{"compound": "electron-induced dipolar dissociation of gaseous BF₂(NH₂) into F⁻ and BF(NH₂)⁺", "method": "CCSD(T)//ωB97X-D3(BJ)", "remark": "not checked against measurements", "0 K thermochemical limit for the reaction [eV]": 11.17}
{"compound": "gas-phase dissociative ionization e⁻ + Mo(EtCp)(CO)2(NO) → Mo(EtCp)(CO)(NO)⁺ + CO + 2 e⁻", "method": "B2GP-PLYP-D3(BJ)//ωB97X-D3(BJ)", "remark": "not checked against measurements; the double hybrid and the other functionals disagree; spin-contaminated", "0 K thermochemical limit for the reaction [eV]": 9.91}
{"compound": "gas-phase DI channel e⁻ + OsI₃ → 2e⁻ + OsI₂⁺ + I", "method": "CCSD(T)//ωB97X-D3(BJ)", "remark": "not checked against measurements", "0 K thermochemical limit for the reaction [eV]": 10.59}
{"compound": "the gas-phase dissociative electron attachment e⁻ + W(CO)2(NH3) → W(CO)(NH3)⁻ + CO", "method": "B2GP-PLYP-D3(BJ)//ωB97X-D3(BJ)", "remark": "not checked against measurements", "0 K thermochemical limit for the reaction [eV]": 2.10}
{"compound": "SiHCl₂⁻ + Cl dissociation channel of electron attachment to an isolated SiHCl₃ molecule", "method": "ωB97M-V//ωB97X-D3(BJ)", "remark": "not checked against measurements", "0 K thermochemical limit for the reaction [eV]": 2.36}
{"compound": "gas-phase dissociative electron attachment e⁻ + ZnEt(NiPr2) → Zn(NiPr2) + C2H5⁻", "method": "B2GP-PLYP-D3(BJ)//ωB97X-D3(BJ)", "remark": "not checked against measurements", "0 K thermochemical limit for the reaction [eV]": 3.30}
{"compound": "gas-phase DI channel e⁻ + ZrH₂Cl → 2e⁻ + ZrH₂⁺ + Cl", "method": "r2SCAN-D4//ωB97X-D3(BJ)", "remark": "not checked against measurements; a structure keeps a stray imaginary mode", "0 K thermochemical limit for the reaction [eV]": 12.45}
{"compound": "gas-phase dissociative electron attachment e⁻ + Ru(acac)2 → Ru(acac) + acac⁻", "system": "acac: acetylacetonato", "method": "ωB97M-V//ωB97X-D3(BJ)", "remark": "not checked against measurements; a ground state's spin is unsure", "0 K thermochemical limit for the reaction [eV]": 1.71}